Within ωB97M-V/SMD//B3LYP-D4, the cleavage of the Si-H bond in Si(OH)F2-H by aqueous F⁻ (plus 3 explicit H2O, etchant conc. 1 M, proceeding associatively) (remark: this method missed its lab check) is found to have a gas-phase electronic component of the free-energy barrier at 25 °C of 169.4 kJ mol⁻¹, a continuum solvation contribution to ΔG‡ at 25 °C of -70.7 kJ mol⁻¹, a ZPE contribution to ΔG‡ at 25 °C of -8.9 kJ mol⁻¹, a thermal enthalpy component of the free energy barrier at 25 °C of -6.5 kJ mol⁻¹ and an entropic component of the activation free energy (−TΔS, 25 °C) of 15.2 kJ mol⁻¹.

Within optB88-vdW//rev-vdW-DF2, the dissociation of SiH3N(CH3)2* into SiH2N(CH3)2* and H* on the Si-terminated TiSi(210) surface (lattice parameters b < c < a) (remark: not checked against measurements) is found to have an energy of reaction with all species adsorbed separately of -0.20 eV.